{"formula": "H-passivated Si₀.₅Ge₀.₅(001)-2×1, except at the reaction site, pseudomorphic to Si with −2.0% in-plane strain", "case": "reaction Ge2H6(g) → GeH3* + GeH3* (dissociative adsorption) at the two atoms of one dimer (bare Ge and bare Ge), 2.36 nm² cell", "xc": "HSE06-D3(BJ)//r²SCAN+rVV10 with a ωB97M-V cluster correction", "remark": "not checked against measurements; one random arrangement of the alloy", "energy of adsorption before reaction, with negative values for bound states [eV]": -0.61}
{"formula": "α-cristobalite SiO₂(101) with 4.9 Q3 silanols (single Si-OH) per nm²", "case": "reaction O-GaEt2* + NH3 → O-GaEt(NH2)* + C2H6 (co-reactant's ligand exchange; following O-H* + GaEt3 → O-GaEt2* + C2H6; the grafted Ga is bonded to one O and one OH of the surface), 1.63 nm² cell", "xc": "ωB97M-V//r²SCAN+rVV10", "remark": "not checked against measurements", "energy of adsorption before reaction, with negative values for bound states [eV]": -0.95, "overall reaction energy, from separated reactants to separated products [eV]": -0.28, "overall reaction energy at the best site found, separated reactants to separated products [eV]": -0.72, "E_rxn with the gaseous product still adsorbed, relative to the separated reactants [eV]": -0.61, "energy of desorption of the gaseous product [eV]": 0.33}
{"formula": "Si(111) whose top-layer Si atoms each carry one F", "case": "etch step (*Si)3Si• + CH3F(g) → (*Si)3SiF + CH3(g) (the dangling bond taking F from CH3F), 1.15 nm² cell", "xc": "HSE06-D3(BJ)//r²SCAN+rVV10 with a ωB97M-V cluster correction", "remark": "not checked against measurements", "energy of adsorption before the reaction step (negative if bound) [eV]": -0.25, "net reaction energy including product desorption, relative to the separated reactants [eV]": -0.85, "energy change from the separated reactants to the products as adsorbed, desorption not included [eV]": -0.95, "ΔE_des of the gaseous product [eV]": 0.10}
{"formula": "hydrogen-terminated 4H-SiC(0001) with one Si-H bond per top-layer Si atom", "case": "etch step (*C)3SiH + I(g) → (*C)3Si• + HI(g) (I• taking H), 0.98 nm² cell", "xc": "rev-vdW-DF2//r²SCAN+rVV10", "remark": "not checked against measurements; on the hexagonally stacked one of this polytype's two terraces; without the halogen atom's spin-orbit coupling", "energy change on adsorption of the intact reactant (negative if bound) [eV]": -0.45, "energy of the separated products relative to the separated reactants [eV]": 0.47}
{"formula": "(2×1)-reconstructed Ge(100) surface with each dimer atom capped by a single H", "case": "etch step (*Ge)2GeF2 + H2O(g) → (*Ge)GeF2(OH) + *GeH (H2O breaking the Ge-Ge back bond; once the site has reacted with 1 HF), 1.28 nm² cell", "xc": "HSE06-D3(BJ)//r²SCAN+rVV10 with a ωB97M-V cluster correction", "remark": "not checked against measurements", "energy change on adsorption of the intact reactant (negative if bound) [eV]": -0.34, "ΔE (separated reactants → product) [eV]": 0.20}
{"formula": "β-Si3N4(0001) with 6.0 NH2 and 6.0 NH per nm²", "case": "reaction N-H* + SiH2(NHtBu)2 → N-SiH(NHtBu)2* + H2 (first ligand exchange), 1.50 nm² cell", "xc": "HSE06-D3(BJ)//r²SCAN+rVV10 with a ωB97M-V cluster correction", "remark": "not checked against measurements", "energy change on reactant adsorption (adsorbed minus separated) [eV]": -0.67, "energy of the separated products relative to the separated reactants [eV]": -1.18, "net energy change for adsorption plus surface reaction, starting from separated reactants and excluding product desorption [eV]": -1.26, "volatile by-product desorption energy [eV]": 0.09}
{"formula": "fluorinated α-Al2O3(0001), with 15.3 F per nm²", "case": "ligand transfer F* + HBr → Br* + HF, which hands Br to a top Al atom (originally bonded to 3 O and 3 F), 1.37 nm² cell", "xc": "rev-vdW-DF2//r²SCAN+rVV10", "remark": "not checked against measurements", "energy of adsorption before the reaction step (negative if bound) [eV]": -0.13, "net reaction energy including product desorption, relative to the separated reactants [eV]": 1.40, "energy change from the separated reactants to the products as adsorbed, desorption not included [eV]": 1.32, "ΔE_des of the gaseous product [eV]": 0.08}